Calculated properties

N5Sc4Y (I4/m) was studied in PET-MAD-S 1.6 (machine-learned potential), where its lowest ω_opt(Γ) (< 0 if imaginary) equals 205.9 cm⁻¹.

Hg4Se5Zn (R3m) was studied in PET-OMAD-S (machine-learned potential), where its lowest ω_opt(Γ) (< 0 if imaginary) equals 16.75 cm⁻¹.

AlN5Sc4 (C2/m) was studied in PET-OMat-S (machine-learned potential), where its lowest ω_opt(Γ) (< 0 if imaginary) equals 184.9 cm⁻¹.

Within PET-MAD-S 1.6 (machine-learned potential), IrSi2Ti (P2_1/m) is found to have a lowest ω_opt(Γ) (< 0 if imaginary) of 90.07 cm⁻¹.